At the r2SCAN level, SrMg2P2 (space group P-3m1) shows a volume of 23 Å³/atom.